{"compound": "CdSrTl2F6", "space_group": "#51", "method": "r²SCAN+rVV10", "volume [Å³ per atom]": 17.3}
{"compound": "MgZnTe2", "space_group": "I-42d", "system": "neutral Te vacancy", "method": "r²SCAN+rVV10", "change of the net moment by a vacancy [μB]": 0.00}